First-principles data

formula & case & theory & remark & result \\
\hline
amorphous In-Ga-O with In:Ga = 1:2 & Ga atom (bonded to 4 O; 2.21 Å from the defect) at interstitial H (charge +1; as a hydroxyl; nearest metals Ga at 2.2 Å, Ga at 2.4 Å, Ga at 2.7 Å, Ga at 2.7 Å and Ga at 2.8 Å) & LAK on r2SCAN geometries & such values missed their lab check; a learned potential made the glass; includes a lasting rearrangement of the glass & quadrupole coupling C_Q of ⁷¹Ga -15.6 MHz \\
amorphous Ga-Zn-O with Ga:Zn = 5:1 & Ga atom (bonded to 4 O at 1.81 to 1.87 Å), pristine, quenched model 4 & r2SCAN with semicore states & such values missed their lab check; a learned potential made the glass & quadrupole coupling C_Q of ⁷¹Ga 14.2 MHz \\
amorphous In-Ga-O with In:Ga = 1:5 & Ga atom (bonded to 4 O; 3.86 Å from the defect) at an O vacancy with one H 3.2 Å away (charge -1; as H on metal; the missing O was bonded to 3 Ga; the metals nearest to the vacant site are Ga at 1.6 Å, In at 1.8 Å, Ga at 2.1 Å, Ga at 3.1 Å and Ga at 3.4 Å) & r²SCAN & such values missed their lab check; a learned potential made the glass; metals trap two of the electrons, and in HSE06 such forms are almost never as stable as charge +1 & quadrupole coupling C_Q of ⁷¹Ga 6.9 MHz; field-gradient asymmetry η 0.44 \\